DFT results

| compound | symmetry | system | theory | remark | work function Φ [eV] | observed |
|---|---|---|---|---|---|---|
| Sr₂AgO₄ (001) surface | I4/mmm, No. 139 | t_film = 12.5 Å | DFT (PBE) | - | 4.10 | - |
| Si2CGe | R3m | (11-20) surface, 10.0 Å film | revPBE+D3(BJ) | - | 4.34 | - |
| Pd4S | P-421c | (100) surface, 7.7 Å film | DFT (PBEsol) | - | 4.93 | - |
| CrSi2-type HfSn₂ (0001) surface | - | t_film = 12.8 Å | DFT (PBEsol) | - | 4.08 | - |
| delta′-dititanium nitride (110) surface | - | t_film = 5.8 Å | DFT (PBEsol) | - | 3.33 | - |
| omega-phase titanium (112̄0) surface | - | t_film = 11.3 Å | DFT (PBEsol) | - | 4.50 | Ti (hcp, P63/mmc): work function = 4.33 eV |
| Pb2SnSe3 | I4/mmm | (100) surface, 6.4 Å film | DFT (r2SCAN) | - | 4.19 | - |
| WC-type tungsten mononitride (112̄0) surface | - | t_film = 10.0 Å | DFT (PBEsol) | - | 4.53 | WN (phase not stated): work function = 5 eV (capacitor top electrode material) |
| Al2TeSe | - | Sn substituting for Al (next to 1 Al and 3 Te) in a sheet, 1 in 18 | revPBE+D3 | doubtful | 3.58 | - |
| RuRhCoAl₃ (010) surface | Amm2, No. 38 | t_film = 4.1 Å | DFT (PBE) | - | 4.56 | - |
| HfTiTe₂Se₂ | - | freestanding sheet | DFT (r2SCAN) | - | 5.07 | - |
| Cu2Al3 | P-3m1 | (0001) surface, 5.0 Å film | PW91 | - | 4.35 | - |
| PdAl₂ (111) surface | Fm3̄m, No. 225 | t_film = 13.7 Å | AM05 | - | 4.01 | - |
| W (wolfram) | - | slab cut parallel to the (110) plane, thickness ≈ 9 Å, In substituted for the outermost W | DFT (PBEsol) | - | 4.00 | - |
| NiAg (110) surface | Pm3̄m, No. 221 | t_film = 4.2 Å | DFT (PBE) | - | 4.48 | - |
| Hf2Au | I4/mmm | (110) surface, 11.3 Å film | DFT (PBE) | - | 3.86 | - |